Computed values

a single O-for-Nb substitution in the uppermost atomic plane of Nb(110) (O does not stay on-site when relaxed) was studied in RPBE on rescaled rev-vdW-DF2 geometries (remark: the same calculation in rev-vdW-DF2 missed its lab check on pure metals; metastable, as the impurity lies lower away from the site), where its ΔE for host + H<sub>2</sub>O(g) → host with O replacing one Nb + H<sub>2</sub>(g) + Nb(s) equals -0.75 eV and its impurity segregation energy, E(this site) − E(same site type 4.6 Å deep) equals -1.49 eV.
Cl in place of one Si atom 0.5 Å below the Si/Ti-terminated C54-TiSi2(131) surface (axes a < b < c, Cl relaxes off the site) was studied in r²SCAN+rVV10 on rescaled rev-vdW-DF2 geometries (remark: the same calculation in rev-vdW-DF2 missed its lab check on pure metals; metastable, as the impurity lies lower away from the site), where its substitution energy of Cl for Si (Cl referenced to gas-phase HCl minus ½ H<sub>2</sub>, Si to solid Si) equals 0.23 eV and its impurity segregation energy, E(this site) − E(same site type 4.6 Å deep) equals -1.49 eV.
Ir_W in a-W<sub>64</sub>B<sub>20</sub>N<sub>16</sub> (mean of the per-site values) was studied in PBEsol on r²SCAN geometries (remark: not checked against measurements; a learned potential made the glass), where its substitution energy relative to bulk Ir and bulk W equals -0.04 eV.
Within rev-vdW-DF2, a single tantalum solute atom on a substitutional site 1.8 Å below the (100) surface of rhodium (remark: this method missed its lab check on pure metals) is found to have a substitutional formation energy E<sub>form</sub> (Ta supplied by solid tantalum, Rh removed to solid rhodium) of -2.39 eV and an impurity segregation energy, E(this site) − E(same site type 3.7 Å deep) of -0.51 eV.
Within RPBE on rescaled rev-vdW-DF2 geometries, a single gallium solute atom on a substitutional site 4.5 Å below the (111) surface of palladium (remark: the same calculation in rev-vdW-DF2 missed its lab check on pure metals) is found to have a ΔE for host + GaH<sub>3</sub>(g) → host with Ga in place of one Pd + 3/2 H<sub>2</sub>(g) + Pd(s) of -3.22 eV.
a single Br-for-Si substitution 2.3 Å deep in the Mo/Si-terminated (110) slab of tetragonal MoSi<sub>2</sub> was studied in BEEF-vdW on rescaled rev-vdW-DF2 geometries (remark: the same calculation in rev-vdW-DF2 missed its lab check on pure metals), where its substitution energy of Br for Si (Br referenced to gas-phase HBr minus ½ H<sub>2</sub>, Si to solid Si) equals 4.15 eV and its impurity segregation energy, E(this site) − E(same site type 4.5 Å deep) equals -0.26 eV.
Cu substituting for one Ta atom at a depth of 1.2 Å in Si-terminated TaSi<sub>2</sub>(10-12) was studied in rev-vdW-DF2 (remark: this method missed its lab check on pure metals), where its substitutional formation energy E<sub>form</sub> (Cu supplied by solid copper, Ta removed to solid tantalum) equals 1.66 eV and its impurity segregation energy, E(this site) − E(same site type 4.2 Å deep) equals -1.66 eV.
Within BEEF-vdW on rescaled rev-vdW-DF2 geometries, W_Ir in IrAl(110) (Al/Ir-terminated, site depth 4.4 Å) (remark: the same calculation in rev-vdW-DF2 missed its lab check on pure metals) is found to have a substitutional formation energy E<sub>form</sub> (W supplied by solid tungsten, Ir removed to solid iridium) of 2.96 eV.
Al in place of one Ru atom in the top plane of the Ru(0001) surface was studied in rev-vdW-DF2 (remark: this method missed its lab check on pure metals), where its substitutional formation energy E<sub>form</sub> (Al supplied by solid aluminum, Ru removed to solid ruthenium) equals -1.72 eV and its impurity segregation energy, E(this site) − E(same site type 4.2 Å deep) equals -1.16 eV.
the Si-terminated IrSi(011) surface with one Si atom at 4.5 Å depth replaced by C (b < a < c setting) was studied in RPBE on rescaled rev-vdW-DF2 geometries (remark: the same calculation in rev-vdW-DF2 missed its lab check on pure metals), where its ΔE<sub>f</sub>(C_Si) vs. CH<sub>4</sub>(g) − 2 H<sub>2</sub>(g) and solid Si equals 5.35 eV.
the N_Al defect in the topmost plane of the Al-terminated (110) surface of Al<sub>3</sub>Ti (N does not stay on-site when relaxed) was studied in RPBE on rescaled rev-vdW-DF2 geometries (remark: the same calculation in rev-vdW-DF2 missed its lab check on pure metals), where its ΔE for host + NH<sub>3</sub>(g) → host with N in place of one Al + 3/2 H<sub>2</sub>(g) + Al(s) equals 1.62 eV and its impurity segregation energy, E(this site) − E(same site type 5.4 Å deep) equals -0.24 eV.
Within rev-vdW-DF2, Sb in place of one N atom 4.3 Å below the TiN(100) surface (remark: this method missed its lab check on pure metals; run without spin, though it may be magnetic) is found to have a substitution energy (Sb taken from gaseous SbH3 minus 3/2 H2, N returned to gaseous NH3 minus 3/2 H2) of 9.07 eV.